formula, case, functional, "highest occupied level of the slab (before the step, relative to vacuum) [eV]", "lowest unoccupied level of the slab (before the step, relative to vacuum) [eV]", "change in the cell's outward dipole (at the transition state, from the surface before the step) [e Å]"
"hydroxylated α-cristobalite SiO2(101) (single silanols, 4.9 OH/nm²)", "reaction O-SiH(NMe2)2* + NH3 → O-Si(NH2)(NMe2)2* + H2 (co-reactant's ligand exchange; following O-H* + SiH(NMe2)3 → O-SiH(NMe2)2* + HNMe2; the grafted Si is bonded to one O of the surface), calculated in a cell of 1.63 square nanometers", r2SCAN+rVV10, -5.45, -1.02, 0.36